Simulation summary

K3AtBr2 in P-3m1 by r2SCAN+rVV10 shifted to the HSE06 gap -> long-wavelength limit of the optical refractive index n_∞ 1.70, ε_∞ 2.89, refractive index at a wavelength of 589 nm 1.74, double refraction at long wavelengths 0.002, Δn(589 nm) 0.001, V_d 27
KCdI2Br in P21/m by r2SCAN+rVV10 -> occupation n_3p per K atom 6.0, barycentre of the filled part of the K 3p band referenced to the valence band edge E_v -12.50 eV, occupation n_4d per Cd atom 10, barycentre of the filled part of the Cd 4d band referenced to the valence band edge E_v -7.54 eV, occupation n_5p per I atom 5.6, barycentre of the filled part of the I 5p band referenced to the valence band edge E_v -1.20 eV
CuRh2O4 in I41/amd by HSE -> electron effective mass 2.70 mₑ
monoclinic Y2CoNi in P21/m by r²SCAN -> magnetization M 0.00 μB per atom
tetragonal SrAu2GaSn in I-4m2 by r²SCAN -> mean net atomic charge of Sr from Bader analysis 1.46 e, mean net atomic charge of Au from Bader analysis -1.07 e, mean net atomic charge of Ga from Bader analysis 0.29 e, mean net atomic charge of Sn from Bader analysis 0.39 e
Fe3CoB4 in Pm by r²SCAN -> mean atomic volume 8.0 Å³ per atom
cubic Mg3Rh2Si in Fd-3m by r²SCAN -> optical reflectivity R at 450 nm 58 %, optical reflectivity R at 550 nm 52 %, optical reflectivity R at 633 nm 57 %, optical reflectivity R at 650 nm 56 %
Ca6Co3FeO12 in C2 by r2SCAN+U shifted to the HSE06 gap -> theoretical blueshift of the absorption onset from the bandgap 0.18 eV, absorption threshold for vertical transitions at α = 10 μm⁻¹ 3.64 eV, absorption coefficient at 589 nm from direct transitions 0.00 per μm, η_max of an ideal 0.5 μm thick solar cell (direct transitions only) 7.2 %